First-principles data

reactant adduct in the vapor-phase protolysis step Hf(CH3O)2(OH)2 + H2O → Hf(CH3O)(OH)3 + CH3OH, in the singlet electronic state by ωB97X-D3(BJ) -> S_rel (298 K, 1 bar, separated reactants as zero) -162.6 J/(mol K), Hirshfeld partial charge summed over the first reactant's atoms -0.16 e
product complex for the gas-phase silylation reaction InF3 + SiHCl3 → In(SiCl3)F2 + HF, in the singlet electronic state by ωB97X-D3(BJ) -> S_rel (298 K, 1 bar, separated reactants as zero) -135.7 J/(mol K), F–H bond length (additional bond between the reactants) 1.48 Å, MBO of the extra F–H bond between the two reactants 0.19, Hirshfeld partial charge summed over the first reactant's atoms -0.21 e
intermediate of the gas-phase ligand exchange Ir(acac)3 + BH3 → IrH(acac)2 + BH2OC(CH3)(CHC(CH3)(O)), singlet, with both the old and the new bonds; acac: acetylacetonate by ωB97X-D3(BJ) -> S_rel (298 K, 1 bar, separated reactants as zero) -142.0 J/(mol K), Ir–B bond length (additional bond between the reactants) 2.52 Å, MBO of the extra Ir–B bond between the two reactants 0.22, Hirshfeld partial charge summed over the first reactant's atoms 0.18 e
intermediate complex in the gas-phase protolytic reaction between IrF5I and HI forming IrF4I2 and HF, S = 3/2, reacting bonds limited to Ir-F (old) and H-F (new) by ωB97X-D3(BJ) -> S_rel (298 K, 1 bar, separated reactants as zero) -121.0 J/(mol K), Hirshfeld partial charge summed over the first reactant's atoms -0.24 e, sum of atomic spin populations over the first reactant 2.07
reactant adduct in the vapor-phase protolysis step Al(C2H5)3 + PH3 → Al(C2H5)2(PH2) + C2H6, in the singlet electronic state by ωB97X-D3(BJ) -> S_rel (298 K, 1 bar, separated reactants as zero) -147.7 J/(mol K), Hirshfeld partial charge summed over the first reactant's atoms -0.26 e
the reactant complex of the gas-phase protolysis W(NH2)Cl4 + NH3 → W(NH2)2Cl3 + HCl, doublet by ωB97X-D3(BJ) -> S_rel (298 K, 1 bar, separated reactants as zero) -145.3 J/(mol K), Hirshfeld partial charge summed over the first reactant's atoms -0.25 e, sum of atomic spin populations over the first reactant 0.98
reactant complex of the gas-phase ligand exchange Ir(EtCp)(CO)2 + Al(CH3)3 → Ir(CH3)(CO)2 + Al(EtCp)(CH3)2, in the singlet electronic state by ωB97X-D3(BJ) -> S_rel (298 K, 1 bar, separated reactants as zero) -198.3 J/(mol K), Ir–Al bond length (additional bond between the reactants) 2.72 Å, MBO of the extra Ir–Al bond between the two reactants 0.34, Hirshfeld partial charge summed over the first reactant's atoms 0.39 e
the reactant complex of the gas-phase protolysis BCl2OH + H2O → BCl(OH)2 + HCl, singlet by ωB97X-D3(BJ) -> S_rel (298 K, 1 bar, separated reactants as zero) -116.1 J/(mol K), Hirshfeld partial charge summed over the first reactant's atoms -0.11 e
reactant adduct in the vapor-phase protolysis step Ta(CH3O)Cl4 + CH3OH → Ta(CH3O)2Cl3 + HCl, in the singlet electronic state by ωB97X-D3(BJ) -> S_rel (298 K, 1 bar, separated reactants as zero) -159.8 J/(mol K), Hirshfeld partial charge summed over the first reactant's atoms -0.22 e
Ta(CH2)(CH3)2Cl2···NH3 product complex formed by gas-phase abstraction from Ta(CH3)3Cl2 by NH2, spin multiplicity 2 by ωB97X-D3(BJ) -> S_rel (298 K, 1 bar, separated reactants as zero) -139.7 J/(mol K), Ta–N bond length (additional bond between the reactants) 2.34 Å, MBO of the extra Ta–N bond between the two reactants 0.44, Hirshfeld partial charge summed over the first reactant's atoms -0.12 e, sum of atomic spin populations over the first reactant 0.99